DFT results

With DFT (PBEsol), we obtain for Ag2MgSiO4 (I-4) (under 8 GPa) a CBM effective mass of 0.36 m_0.
Calculations on BSiSbN4 (R3) with r2SCAN meta-GGA yield a CBM effective mass of 0.64 m_0.